PBEsol+D3(BJ) run on SnGe5N8 (R-3m), Ga substituting for Ge (4-fold site), 20% Ga finished: net magnetic moment of the simulation cell (spin only) = 0.982 Bohr magnetons, maximum site-projected spin moment = 0.071 Bohr magnetons
PBE run on ordered Sn₀.₁₂₅Si₀.₈₇₅ (No. 121), Si-site Co (site 1 of 3), on 1 of 28 sublattice sites finished: net magnetic moment of the simulation cell (spin only) = 1 Bohr magnetons, maximum site-projected spin moment = 0.761 Bohr magnetons
HSEsol run on Ti₂NbVO₈ (No. 1), neutral H interstitial defect, 36-atom simulation cell (remark: doubtful) finished: net magnetic moment of the simulation cell (spin only) = 7 Bohr magnetons
WC run on CsYCdSe₃ (No. 63), neutral vacancy on the Cd sublattice, 36-atom simulation cell (remark: doubtful: the moment doesn't fit the electron count, so bands are partly filled on this k-mesh) finished: net magnetic moment of the simulation cell (spin only) = 1.699 Bohr magnetons, maximum site-projected spin moment = 0.384 Bohr magnetons
PBEsol run on LaBiGa₂O₆ (No. 146), neutral vacancy on the Ga sublattice (site 2 of 2), 30-atom simulation cell (remark: doubtful) finished: net magnetic moment of the simulation cell (spin only) = 0.250 Bohr magnetons, maximum site-projected spin moment = 0.060 Bohr magnetons
PBEsol run on W₃MoSe₆Te₂ (No. 156), Se-site P (site 1 of 6), dopant: P, 5.56% (remark: doubtful) finished: net magnetic moment of the simulation cell (spin only) = 0.440 Bohr magnetons, maximum site-projected spin moment = 0.137 Bohr magnetons
WC run on ordered Hf₀.₅Zr₀.₅O₂ (No. 50), Hf-site In, on 1 of 4 sublattice sites (remark: doubtful: the moment doesn't fit the electron count, so bands are partly filled on this k-mesh) finished: net magnetic moment of the simulation cell (spin only) = 0.534 Bohr magnetons, maximum site-projected spin moment = 0.025 Bohr magnetons
r2SCAN run on ordered Mg₀.₅Cd₀.₅S (No. 156), neutral vacancy on the Cd sublattice, 36-atom simulation cell finished: net magnetic moment of the simulation cell (spin only) = 2 Bohr magnetons, maximum site-projected spin moment = 0.276 Bohr magnetons